Computed values

- intergranular diffusion of Ta along the Σ5 (210)[001] symmetrical tilt boundary in fcc Cu: RPBE (remark: the same calculation in r2SCAN missed its lab check) relative stability of substitutional Ta (energy above the lowest-energy Ta state there) 0.00 eV, E(Ta_Cu + V_Cu pair) − E(most stable Ta state there) 0.09 eV, Ta interstitial(cy) energy relative to the Ta ground-state configuration there 0.05 eV